ωB97M-V/SMD//B3LYP-D4 predicts that the second intermediate in the aqueous cleavage of the P-O bond of PO(OH)2-OPO(OH)2 (a cluster model of phosphosilicate glass) by HF (3 further explicit waters, etchant at 1 mol/L, associative path; at this point: adduct) has a Wiberg index of the scissile P–O bond to the leaving group of 0.50, an IAO atomic charge at the P centre of 2.28 e, a leaving-oxygen IAO charge of -0.98 e and a WBI of the newly formed P–F bond of 0.53.

ωB97M-V/SMD//B3LYP-D4 predicts that the second transition state in the aqueous cleavage of the P-O bond of PO(OH)2-OSi(OH)3 (a cluster model of phosphosilicate glass) by acid hydrolysis with H3O⁺ (3 further explicit waters, etchant at 1 mol/L, associative path; at this point: P-O breaks and 2 H transfers) has a Wiberg index of the scissile P–O bond to the leaving group of 0.33, an IAO atomic charge at the P centre of 2.25 e and a leaving-oxygen IAO charge of -0.96 e.

ωB97M-V/SMD//B3LYP-D4 gives the second transition state in the aqueous cleavage of the P-O bond of [PH(O)2-OCH2CH3]⁻ by OH⁻ (3 further explicit waters, etchant at 1 mol/L, associative path; at this point: P-O breaks and H transfer) (remark: continuum solvation is poor at so high a charge) a Wiberg index of the scissile P–O bond to the leaving group of 0.30, an IAO atomic charge at the P centre of 1.90 e and a leaving-oxygen IAO charge of -0.77 e.

ωB97M-V/SMD//B3LYP-D4 gives the intermediate in the aqueous cleavage of the P-O bond of PO(OH)2-OPO(OH)2 (a cluster model of phosphosilicate glass) by F⁻ (3 further explicit waters, etchant at 1 mol/L, associative path; at this point: adduct) a Wiberg index of the scissile P–O bond to the leaving group of 0.46, an IAO atomic charge at the P centre of 2.24 e, a leaving-oxygen IAO charge of -0.99 e and a WBI of the newly formed P–F bond of 0.49.

ωB97M-V/SMD//B3LYP-D4 predicts that the first transition state in the aqueous cleavage of the P-O bond of PO(OH)2-OPO(OH)2 (a cluster model of phosphosilicate glass) by HF with H3O⁺ (3 further explicit waters, etchant at 1 mol/L, its parts already together, associative path; at this point: P-F forms and 3 H transfers) has a Wiberg index of the scissile P–O bond to the leaving group of 0.56, an IAO atomic charge at the P centre of 2.25 e, a leaving-oxygen IAO charge of -0.95 e and a Wiberg bond index of the forming P–F bond of 0.40.

ωB97M-V/SMD//B3LYP-D4 gives aqueous [PH(O)(OH)-OPH(O)2]⁻ (before any attack on the bond shown by the dash) a Wiberg index of the scissile P–O bond to the leaving group of 0.74, an IAO atomic charge at the P centre of 1.99 e, a leaving-oxygen IAO charge of -0.96 e, an ε_HOMO of -10.783 eV and an E(LUMO) (may correspond to a diffuse state) of 1.188 eV.

ωB97M-V/SMD//B3LYP-D4 gives aqueous PO(OH)2-OPO(OH)2 (before any attack on the bond shown by the dash) a Wiberg index of the scissile P–O bond to the leaving group of 0.70, an IAO atomic charge at the P centre of 2.28 e, a leaving-oxygen IAO charge of -0.93 e, an ε_HOMO of -11.633 eV and an E(LUMO) (may correspond to a diffuse state) of 0.634 eV.

ωB97M-V/SMD//B3LYP-D4 gives the first transition state in the aqueous cleavage of the P-O bond of PH(O)(OCH2CH3)-OCH2CH3 by OH⁻ (3 further explicit waters, etchant at 1 mol/L, associative path; at this point: P-O forms) a Wiberg index of the scissile P–O bond to the leaving group of 0.76, an IAO atomic charge at the P centre of 1.92 e, a leaving-oxygen IAO charge of -0.71 e and a Wiberg bond index of the forming P–O bond of 0.25.